DFT results

We ran PBEsol on rescaled r²SCAN geometries on an interstitial helium atom (He(i)) in CoSi2 (space group Fm-3m) (helium pressure of 1 bar, provided no compound is formed) (remark: not checked against measurements) and found that its common logarithm of the equilibrium He-to-host atom ratio in solid solution at 100 °C is -32.1, its common logarithm of the equilibrium He-to-host atom ratio in solid solution at 400 °C is -20.9 and its common logarithm of the equilibrium He-to-host atom ratio in solid solution at 800 °C is -15.8.